First-principles data

(110)-oriented Sc<sub>3</sub>VRu<sub>4</sub> surface (space group P4/mmm), 4.4 Å film | r²SCAN+SOC | work function 3.16 eV